Computed values

crystal  symmetry  functional  wavenumber of the lowest-lying optical phonon at the Brillouin zone centre (negative if imaginary) [cm⁻¹]
NiTiCl$_6$  R3, no. 146  MACE-MPA-0+D3(BJ) (machine-learned potential)  95.16
ordered NiGe$_{0.5}$Si$_{0.5}$  P2$_1$/m, no. 11  PET-OMat-S (machine-learned potential)  120.3
RuCoNiCu  I-4m2  SevenNet-0 (machine-learned potential)  141.0
Ti2TaW3  P3m1  EAM (force field)  111.0